Simulation summary

germanium, substitutional Ru impurity (Ru_Ge) by DD-RSH-CAM -> distance from the Ru atom to its nearest neighbour, Ge (charge 0) 2.37 Å, displacement of the Ru atom from the lattice site (charge 0) 0.09 Å, distance from the Ru atom to its nearest neighbour, Ge (charge -1) 2.34 Å, displacement of the Ru atom from the lattice site (charge -1) 0.09 Å